Compound, Space group, System, Theory, Remark, Result
pristine Mo(110) compared with an amorphous Si3N4 surface carrying 4.3 NH2 and 4.3 NH groups per nm², -, "initial uptake of bis(tert-butylimido)bis(dimethylamido)molybdenum after the inhibitor 3-hexyne (100 Pa; a layer with a one-molecule gap in each cell wherever it stays), precursor partial pressure 10 Pa", transition-state theory on rev-vdW-DF2//r2SCAN+rVV10 (no better than guessing on published processes), "this method missed its lab check on sticking probabilities; first steps on ideal surfaces, not a film's selectivity; one patch of a glass that a learned potential made; the slab has a lower form; this approach missed its lab check on selectivity; uptake on Mo(110) is rough", log10 of the relative uptake rate on Mo(110) versus Si3N4 at 150 °C -30.4; log10 of the relative uptake rate on Mo(110) versus Si3N4 at 250 °C -25.0; log10 of the relative uptake rate on Mo(110) versus Si3N4 at 350 °C -21.4
theta-Al2O3, "C2/m, no. 12", "(Va_{Al}–Va_{O}) defect complex, charge +1, spin 1, on the Al site with 4 O at a mean 1.77 Å and the O site with 3 Al at a mean 1.83 Å, about C1 symmetry, nucleus: Al with 4 O at 1.75 to 1.79 Å, 3.41 Å from the atom with the most spin", PBEsol on HSE06 geometries, -, ²⁷Al nuclear quadrupole coupling constant (NQCC) -7.19 MHz; spin density integrated over the atom's Voronoi cell -0.001 electrons
amorphous Ga-Zn oxide (Ga:Zn = 2:1), -, "O atom (neighbours Ga at 1.79 Å (which has 3 O), Zn at 1.91 Å (4 O), Zn at 2.07 Å (4 O); 1.72 Å from the defect) at an O vacancy holding one H (charge 0; as H on metal; the missing O was bonded to 2 Ga and 1 Zn; nearest metals Zn at 1.6 Å, Ga at 1.9 Å, Ga at 2.2 Å, Zn at 3.3 Å and Zn at 3.6 Å)", LAK on r2SCAN geometries, a learned potential made the glass; this form is never the stable one in HSE06, s-orbital spin population in the atom's PAW sphere 0.004 electrons; atomic p spin population (PAW sphere) 0.103 electrons
a-SiO2 (1.4 free OH nm⁻²), -, "etch step (*O)SiF3 + HF(g) → *OH + SiF4(g) (HF breaking the last Si-O back bond; once the site has reacted with 2 HF), initial coordination shell of the reacting Si: 3 F at 1.56, 1.57 and 1.58 Å plus 1 O at 1.59 Å, scissile bond 1.59 Å, supercell area 1.45 nm²", rev-vdW-DF2//r2SCAN+rVV10, "not checked against measurements; one patch of a glass that a learned potential made; one site of one small amorphous model; the surface is metastable, as it has a lower form", E_ads = E(surface + reactant) − E(surface) − E(reactant) -0.44 eV; ΔE (separated reactants → separated products) -0.02 eV; reaction energy from separated reactants to separated products at the most favorable site found -0.15 eV; energy change on forming the adsorbed products from the separated reactants -0.19 eV; desorption energy of the gas-phase product 0.16 eV
monoclinic HfO2, P21/c, "Si on Hf's site next to interstitial Cu, charge +3, C1 symmetry, local vibrational mode: the only one, mainly a stretch of O-Si", RPBE at r2SCAN's lattice, "its lab check passed, but had no case like this; may lie within the host's longitudinal optical band", harmonic frequency ω 831 cm^-1
clean (001) surface of monoclinic WO3, -, "ordered monolayer of the thiol C18H38S (R-SH → RS* + H*, R = octadecyl, H* on a surface anion), 3.69 × 10¹⁴ molecules/cm², 2 per cell", optB88-vdW on rev-vdW-DF2 geometries, "not checked against measurements; protons moved, so the layer isn't quite the equation's product", SAM formation energy per molecule vs the unfunctionalized surface and gas-phase precursor (negative if exothermic) -3.10 eV
adsorbate-free Ru(0001), -, "O atom (in C3NiO3; bonded to C; O-C 1.14 Å) of the adsorbed product of the step Ni(CO)4 → Ni(CO)3* + CO*, 0.99 nm⁻² coverage", RPBE ΔSCF on r2SCAN+rVV10 geometries, "its lab check passed, but had no case like this; the product may have lower forms", "EB(O 1s) (EF = 0, calibrated to one experimental line) 532.30 eV"
TiN, "Fm-3m, no. 225", "point defect O_{i}, lowest-energy site, O coordinated by 4 Ti and 4 N, relative to gas-phase O2", r2SCAN, not checked against measurements, solution energy without ZPE correction 1.98 eV; zero-point-corrected energy of solution ΔE_sol 2.06 eV